DFT results

Crystal & Space group & System & Functional & Frequency below which heat is carried (50%) [cm-1] & Frequency below which heat is carried (90%) [cm-1] \\
\hline
VMoO$_{5}$ (vanadyl molybdate) & No. 85 & absolute temperature 600 K & r2SCAN+U+rVV10 & 62 & 303 \\
Sr$_{2}$Zr$_{3}$O$_{8}$ (strontium zirconium oxide) & No. 12 & absolute temperature 300 K & DFT (r2SCAN) & 56 & 152 \\
ZnTeO$_{4}$ & No. 13 & absolute temperature 300 K & DFT (r2SCAN) & 71 & 291 \\
Pa$_{6}$NpN$_{12}$ (protactinium neptunium nitride) & No. 148 & absolute temperature 300 K & DFT (r2SCAN) & 58 & 135 \\
BiCuO$_{3}$ (bismuth copper oxide) & No. 62 & absolute temperature 600 K & DFT (r2SCAN) & 44 & 276 \\
ordered Hf$_{0.25}$Zr$_{0.75}$O$_{2}$ & No. 1 & absolute temperature 300 K & DFT (r2SCAN) & 70 & 271 \\
Ca3Mg2Cu2P4 & P-3m1 & at 300 K & DFT (r2SCAN) & 83 & 167 \\
KLaO$_{2}$ (potassium lanthanum oxide) & No. 166 & absolute temperature 300 K & DFT (r2SCAN) & 67 & 158 \\
Li$_{2}$SrSiO$_{4}$ (lithium strontium orthosilicate) & No. 152 & absolute temperature 300 K & DFT (r2SCAN) & 65 & 186 \\
AlVAsO$_{6}$ & No. 102 & absolute temperature 300 K & r2SCAN+U & 110 & 293 \\
AgGa$_{5}$S$_{8}$ (silver gallium sulfide) & No. 111 & absolute temperature 300 K & DFT (r2SCAN) & 59 & 117 \\
ZnInCrS$_{4}$ (zinc indium chromium sulfide) & No. 74 & absolute temperature 300 K & DFT (r2SCAN) & 42 & 115 \\
AsSBr & No. 14 & absolute temperature 300 K & r2SCAN+rVV10 & 33 & 94 \\
CaMg$_{2}$ZnF$_{8}$ (calcium magnesium zinc fluoride) & No. 65 & absolute temperature 300 K & DFT (r2SCAN) & 86 & 242 \\
Ga$_{2}$Al$_{2}$GeO$_{8}$ & No. 12 & absolute temperature 300 K & DFT (r2SCAN) & 89 & 262 \\
phenakite-type FLiBe & - & absolute temperature 600 K & DFT (r2SCAN) & 55 & 187 \\